Computed values

According to r2SCAN, interstitial He in BaTa10C9 (space group P4/mmm) has a binding energy of one added He atom of -0.29 eV, a volume that one added He atom takes up of 0.1 Å³ and a change of the cell's net moment with one He atom added of 0.00 μB.
According to r2SCAN, He_i in rock-salt SrO has a binding energy of one added He atom of -1.19 eV, a volume that one added He atom takes up of 5.1 Å³ and a change of the cell's net moment with one He atom added of 0.00 μB.